Simulation summary

compound	symmetry	case	functional	Seebeck coefficient at 600 K (doping 1e+18 per cm³) [μV/K]	Seebeck coefficient at 600 K (doping 1e+19 per cm³) [μV/K]	Seebeck coefficient at 600 K (doping 1e+20 per cm³) [μV/K]	Seebeck coefficient at 600 K (doping 1e+21 per cm³) [μV/K]
intermetallic Ni3Ga7	Im-3m, No. 229	mobile holes (h⁺)	HSE06 + spin-orbit coupling	-2	-2	-2	-4